First-principles data

We ran r²SCAN+rVV10 on the band of the symmetric C-H stretch of CH3 bonded to N (2 modes per cell) at the reacting site after the step N-H* + Hf(NEtMe)4 → N-Hf(NEtMe)3* + HNEtMe on α-cristobalite SiO2(101) surface with 4.9 NH2/nm² (in-plane cell area of 1.6 nm²) (remark: such values missed their lab check in r2SCAN+rVV10; one of several forms of this termination; the product may have lower forms) and found that its harmonic wavenumber (intensity-weighted mean) is 2926 cm-1, its anharmonic wavenumber (Morse estimate) is 2793 cm-1 and its harmonic wavenumber with D in place of H is 2102 cm-1.
We ran RPBE on Sn at the Σ3 (111) symmetric tilt boundary about [1-10] in bcc Mo (number of solute atoms per unit GB area = 1.45 nm⁻²) (remark: the same calculation in r2SCAN missed its lab check) and found that its segregation energy from its most stable site in bulk Mo (negative if bound) (most stable site) is -1.04 eV.
We ran PBEsol on r²SCAN geometries on the recoil ejection of GeH2 from the surface of H/Si0.5Ge0.5(100)-(2×1) (1 H per dimer atom) + HCl (0.8 nm⁻²) (kick along the outward normal to the group GeH2 as a whole, which has 1 Ge-Si and 1 Ge-Ge bonds to the surface and whose Ge lies 1.76 Å below the highest atom, 1.22 nm² cell at 0 K) (remark: not checked against measurements) and found that its frozen-atom removal energy (to take neutral GeH2 far away with every atom frozen) is 4.35 eV.
When the reaction [C6H17N2Si]* + Ru(dmbd)(CO)3 → [C6H17N2Si]Ru(dmbd)(CO)2* + CO (Ru(dmbd)(CO)3 = tricarbonyl(2,3-dimethylbutadiene)ruthenium) at a full inhibitor layer of bis(dimethylamino)dimethylsilane (bound by SiMe2(NMe2)2 → SiC6H17N2* + ½ H2; 1.9 per nm²) on clean (0001) facet of Ru (A = 1.57 nm² per cell) is calculated with rev-vdW-DF2//r²SCAN+rVV10 (remark: not checked against measurements; an unconfirmed saddle), the transition-state energy (relative to the separated reactants) is 1.15 eV and the activation barrier (from the adsorbed state) is 1.60 eV.